First-principles data

SrAgIn (P-62m), (10-10) surface, 13.5 Å film
functional: HISS
remark: doubtful: it includes the strain energy of another functional's geometry
γ_surf: 0.7 J/m2

N2 Ni1 Y2 (I4/mmm), (001) slab, t_film = 11.9 Å
functional: HSE06 hybrid DFT
remark: doubtful: it includes the strain energy of another functional's geometry
γ_surf: 1.6 J/m2

Al2 Ce1 Ge2 (P-3m1), (11-20) slab, t_film = 8.5 Å
functional: optB86b-vdW+SOC
remark: doubtful: it includes the strain energy of another functional's geometry
γ_surf: 1.1 J/m2

B2 TiRu, (110) slab, t_film = 10.8 Å
functional: GGA-PBEsol
γ_surf: 2.8 J/m2

manganese carbonate (P2/c), (001) slab, t_film = 11.6 Å
functional: r2SCAN meta-GGA
remark: not the ground state
γ_surf: 0.5 J/m2

Cu1 Ni1 O2 (C2/m), (100) slab, t_film = 7.2 Å
functional: r2SCAN+rVV10
remark: doubtful
γ_surf: 1.0 J/m2

L21 YCu2In, (110) slab, t_film = 9.2 Å
functional: HSE06 hybrid DFT
remark: doubtful: it includes the strain energy of another functional's geometry
γ_surf: 1.3 J/m2

C3 Mn1 Sc3 (Cmcm), (001) slab, t_film = 7.0 Å
functional: r2SCAN meta-GGA
γ_surf: 1.5 J/m2

C3 Nb2 Ta2 Ti2 (C2/m), (001) slab, t_film = 14.5 Å
functional: PET-MAD-S 1.6 (machine-learned potential)
γ_surf: 2.5 J/m2

Ir1 Ni1 (R-3m), (10-10) slab, t_film = 3.8 Å
functional: HSE06 hybrid DFT
remark: doubtful: it includes the strain energy of another functional's geometry
γ_surf: 2.0 J/m2

Cd2SnS2Se (P3m1), (11-20) surface, 4.0 Å film
functional: GGA-PBEsol
γ_surf: 0.2 J/m2

Ta5 W1 (Cmmm), (010) slab, t_film = 6.9 Å
functional: PET-OMAD-S (machine-learned potential)
γ_surf: 2.6 J/m2

Ag2 Sn1 Te3 (Fdd2), (010) slab, t_film = 20.3 Å
functional: HISS
remark: doubtful: it includes the strain energy of another functional's geometry
γ_surf: 0.3 J/m2

Al1 Cu1 Pd1 Zn1 (F-43m), (110) slab, t_film = 6.3 Å
functional: BEEF-vdW
remark: doubtful: it includes the strain energy of another functional's geometry
γ_surf: 1.2 J/m2

B3 Ir1 (P-6m2), (11-20) slab, t_film = 4.4 Å
functional: DFT-LDA
remark: doubtful: it includes the strain energy of another functional's geometry
γ_surf: 2.4 J/m2

Ba1 Cu8 P4 (P-1), (100) slab, t_film = 10.1 Å
functional: HSE06 hybrid DFT
remark: doubtful: it includes the strain energy of another functional's geometry
γ_surf: 0.9 J/m2

BaMgZn2Ga2 (P-3m1), (11-20) surface, 8.8 Å film
functional: rev-vdW-DF2
remark: doubtful: it includes the strain energy of another functional's geometry
γ_surf: 0.8 J/m2

Be1 Ge1 Sb2 (I-42d), (110) slab, t_film = 4.1 Å
functional: GGA-PBEsol
γ_surf: 0.7 J/m2

Cs1 Ga1 Se2 (C2/c), (001) slab, t_film = 11.3 Å
functional: PET-MAD-S 1.6 (machine-learned potential)
γ_surf: 0.4 J/m2

Mo3 Ta2 (R-3m), (0001) slab, t_film = 18.5 Å
functional: optB86b-vdW
remark: doubtful: it includes the strain energy of another functional's geometry
γ_surf: 3.8 J/m2

Hf2 Mo1 Si2 Ta1 (Pmn21), (100) slab, t_film = 7.0 Å
functional: GGA-PBEsol
γ_surf: 2.9 J/m2

magnesium metasilicate post-perovskite, (110) slab, t_film = 7.7 Å
functional: PBEsol+D3(BJ)
remark: doubtful: it includes the strain energy of another functional's geometry
γ_surf: 2.7 J/m2

Ca1 Ga1 Ge1 Pd2 (P4/nmm), (100) slab, t_film = 8.3 Å
functional: r2SCAN meta-GGA
γ_surf: 1.1 J/m2

LaIrCoO6 (P312), (11-20) surface, 10.1 Å film
functional: GGA-PBEsol
γ_surf: 1.2 J/m2

Fe1 O6 Sr2 Ta1 (P21/c), (010) slab, t_film = 5.6 Å
functional: MACE-MPA-0 (machine-learned potential)
remark: not the ground state
γ_surf: 0.9 J/m2

orthorhombic perovskite YGaO3, (100) slab, t_film = 11.1 Å
functional: MACE-MPA-0+D3(BJ) (machine-learned potential)
γ_surf: 1.5 J/m2

As2 Ca1 Hg1 Sr1 (Cmc21), (100) slab, t_film = 8.7 Å
functional: HSE06 hybrid DFT
γ_surf: 0.9 J/m2

Fe1 Li1 N1 (Pmn21), (100) slab, t_film = 7.1 Å
functional: N12
remark: doubtful: it includes the strain energy of another functional's geometry
γ_surf: 1.8 J/m2

Ag1 Ca1 Ga4 (C2/m), (110) slab, t_film = 10.2 Å
functional: DFT-LDA
remark: doubtful: it includes the strain energy of another functional's geometry
γ_surf: 0.9 J/m2

C2 N3 Ti8 (C2/m), (110) slab, t_film = 10.2 Å
functional: GGA-PBEsol
γ_surf: 2.7 J/m2

Co5 Ru2 (R-3m), (0001) slab, t_film = 14.2 Å
functional: GGA-PBEsol
γ_surf: 2.7 J/m2

Au1 Cl4 K5 (C2/m), (100) slab, t_film = 12.9 Å
functional: DFT-LDA
remark: doubtful: it includes the strain energy of another functional's geometry
γ_surf: 0.5 J/m2